Calculated properties

| Formula | Case | Functional | Remark | κ$_{L}$ at 300 K with 1 × 10²¹ defects/cm³ [W/(m K)] |
|---|---|---|---|---|
| 4H-SiC | point defect $\mathrm{Y_{Si}}$, 4H polytype, quasicubic silicon site, -1 charge state, without phonon-electron scattering, orientational average | r2SCAN + T-matrix and Boltzmann transport | this method missed its lab check on dopants that give free carriers; the defect's scattering is probably a little low; rough, as it's largely extrapolated to long waves | 55.6 |